crystal, space group, system, functional, remark, γ_surf [J m⁻²]
MgLaCu2Al, I-4m2, "(100) slab, 4.1 Å slab", HSEsol, doubtful: it includes the strain energy of another functional's geometry, 1.16
HfTa2NbN4, P3m1, "(11-20) surface, 4.5 Å film", r2SCAN, -, 2.60
ordered Mg0.5Cd0.5S, Pmc2_1, "(010) slab, 21.1 Å slab", r²SCAN+D3(BJ)-ATM, -, 0.56
GdZnPO, R-3m, "(11-20) slab, 9.7 Å slab", r2SCAN, -, 1.06
Pb3CdSSe3, Cm, "(010) slab, 8.4 Å slab", PBEsol, -, 0.32
ZrNb3C3, R3m, "(11-20) surface, 6.3 Å film", HSE06, doubtful: it includes the strain energy of another functional's geometry, 3.06
ZrV2Ga4, I4/mmm, "(101) surface, 8.0 Å film", r2SCAN, -, 1.63
CaMnAsH, P4/nmm, "(100) surface, 7.6 Å film", HSE06, doubtful: it includes the strain energy of another functional's geometry, 0.93
SrRuRhSi2, I-4m2, "(100) slab, 8.3 Å slab", PET-MAD-S 1.6 (machine-learned potential), -, 1.81
CaYPd4Al2, P-6m2, "(11-20) slab, 10.8 Å slab", PBEsol, -, 1.37
ZrS2 (zirconium(IV) sulfide), Fd-3m, "(001) slab, 10.3 Å slab", LDA, doubtful: it includes the strain energy of another functional's geometry, 0.66
BeZnTe2, P3m1, "(11-20) slab, 8.2 Å slab", PBEsol, -, 0.32
ordered In0.75Al0.25P, R-3m, "(11-20) slab, 9.5 Å slab", r2SCAN, -, 0.61
SrS3 (strontium trisulfide), P-42_1m, "(100) slab, 10.0 Å slab", PET-MAD-S 1.6 (machine-learned potential), -, 0.42
BaB6 (barium hexaboride), Pm-3m, "(110) slab, 15.0 Å slab", PBEsol, -, 2.83
CaYSe2F, P4/nmm, "(100) slab, 7.9 Å slab", PET-MAD-S 1.6 (machine-learned potential), -, 0.72
Fr4RbBr5, Immm, "(010) surface, 10.9 Å film", PET-MAD-S 1.6+D3(BJ) (machine-learned potential), -, 0.14
CoNi3Al3, Imm2, "(110) surface, 10.5 Å film", PBEsol, -, 1.49
Sn3P4, R-3m, "(11-20) surface, 8.2 Å film", HISS, doubtful: it includes the strain energy of another functional's geometry, 0.48
MnFe2Ni, P3m1, "(11-20) surface, 3.7 Å film", PBEsol, "doubtful: the cells may differ in a second way, such as a distortion that only some of them made, so their differences needn't come from the stated change", 2.96
Ca2BiS, R-3m, "(11-20) surface, 8.0 Å film", optPBE-vdW, doubtful: it includes the strain energy of another functional's geometry, 0.78
Ag4Sn2Se5, R-3m, "(10-11) slab, 3.6 Å slab", PET-MAD-S 1.6 (machine-learned potential), -, 0.29
Y4Sc3, I4/mmm, "(101) slab, 10.2 Å slab", vdW-DF, doubtful: it includes the strain energy of another functional's geometry, 1.18
D03 Fe3Ge, -, "(110) slab, 8.0 Å slab", r2SCAN, doubtful: it includes the strain energy of another functional's geometry, 1.69